{"compound": "ordered ScSe0.75S0.25", "space_group": "R-3m", "system": "spin-orbit: if heavy", "method": "anisotropic Eliashberg theory in r2SCAN", "Tc (anisotropic Eliashberg, r2SCAN, any SOC correction included) [K]": 3.4}
{"compound": "RhSi", "space_group": "Pnma", "method": "anisotropic Eliashberg theory in r2SCAN", "Tc (anisotropic Eliashberg, r2SCAN, any SOC correction included) [K]": 0.1}
{"compound": "CoYSi2", "space_group": "Cmcm", "method": "anisotropic Eliashberg theory in r2SCAN", "Tc (anisotropic Eliashberg, r2SCAN, any SOC correction included) [K]": 1.2}
{"compound": "TiSc3N4", "space_group": "R-3m", "system": "spin-orbit: if heavy", "method": "anisotropic Eliashberg theory in r2SCAN", "Tc (anisotropic Eliashberg, r2SCAN, any SOC correction included) [K]": 0.4}
{"compound": "nickel trialuminide", "space_group": "Pnma", "method": "anisotropic Eliashberg theory in r2SCAN", "Tc (anisotropic Eliashberg, r2SCAN, any SOC correction included) [K]": 0.0}
{"compound": "CaSc4Rh5", "space_group": "P4/mmm", "method": "anisotropic Eliashberg theory in r2SCAN", "Tc (anisotropic Eliashberg, r2SCAN, any SOC correction included) [K]": 0.0}
{"compound": "fluorite-type cobalt disilicide", "space_group": "Fm-3m", "system": "spin-orbit: if heavy", "method": "anisotropic Eliashberg theory in r2SCAN", "Tc (anisotropic Eliashberg, r2SCAN, any SOC correction included) [K]": 0.5}
{"compound": "Al2ZnSc", "space_group": "P4/mmm", "method": "anisotropic Eliashberg theory in r2SCAN", "Tc (anisotropic Eliashberg, r2SCAN, any SOC correction included) [K]": 0.0}